First-principles data

Calculations on MgVF6 in C2/m (+2% biaxial strain in the (100) plane) with hybrid DFT (HSE06) yield a calculated E_g of 3.12 eV.
With DD-r2SCANH, we obtain for RhLiCs2F6 in No. 164 a calculated lowest direct band-gap energy E_dir of 7.839 eV.
With DFT (r2SCAN), we obtain for Mo9TiHf2 in No. 71 a DOS near E_F (about ±0.4 eV) of 0.642 states/eV per atom.
Calculations on AlCr3N2 in No. 194 with SevenNet-l3i5 (machine-learned potential) yield a volume per atom of 10.8 Å^3/atom.
With MACE-MPA-0 (machine-learned potential), we obtain for La3TiAl2O9 in P-3m1 a C44 of 97.74 GPa, a Poisson's ratio (Hill) of 0.273, a longitudinal acoustic velocity (polycrystalline average) of 7.249 km s⁻¹, a polycrystalline transverse sound velocity of 4.048 km s⁻¹ and a Debye temperature from elastic constants of 594.8 K.
Calculations on AlPb2AgLa in No. 119 with BEEF-vdW yield a volume per atom of 27.8 Å^3/atom.
Calculations on YB6 in Pm-3m with hybrid DFT (HSE06) yield a DOS near E_F (about ±0.2 eV) of 0.105 states/eV per atom.
Calculations on Au2KPO4 in No. 121 with MVS (remark: doubtful: so small a gap may close between the k-points) yield an optical absorption threshold at 10 per micron of 3.351 eV, a reflectance at 589 nm of 12.86 %, an index of refraction n for 589 nm light of 2.105, an extinction coefficient at 589 nm of 0.144, an index of refraction n for 193 nm light of 1.968 and an extinction coefficient at 193 nm of 0.568.
Calculations on CoFeLa2O6 in No. 148 (-0.75% uniaxial strain along [0001]) with DFT (PBEsol) (remark: doubtful: the gap is so narrow that the bands may be crossed or inverted) yield a calculated E_g of 0.11 eV.
Calculations on TlHF2 in No. 194 with DFT (r2SCAN) yield an E_f of -1.80 eV/atom.
Calculations on La2NAs in No. 123 with DFT (r2SCAN) yield a volume per atom of 24.7 Å^3/atom.
Calculations on Al2NiCo2Ti in No. 38 with PET-OMat-S (machine-learned potential) (remark: without LO-TO splitting) yield a highest Γ-point phonon frequency of 341 cm-1.